Computed values

According to DFT-r2SCAN, YMgCu2Si2 (P-3m1) has a states at the Fermi level per eV per atom of its element (Y 4d) of 0.62, a states at the Fermi level per eV per atom of its element (Cu 3d) of 0.13 and a states at the Fermi level per eV per atom of its element (Si 3p) of 0.49.

According to DFT-r2SCAN, Ca2NiCu3 (P63/mmc, hexagonal) has a states at the Fermi level of 0.52 per eV per atom.

According to DFT-r2SCAN, Rb2AlH2F3 (Cmmm, orthorhombic) has a mean Bader basin volume (Rb) of 26.1 Å³, a mean Bader basin volume (Al) of 3.5 Å³, a mean Bader basin volume (H) of 14.0 Å³ and a mean Bader basin volume (F) of 15.0 Å³.

According to DFT-r2SCAN, LaY6In (P4/mmm) has an absorption of a small sphere in water (400 to 700 nm) of 20 μm²/μm³ and an absorption of a small sphere in water (700 to 1350 nm) of 5.1 μm²/μm³.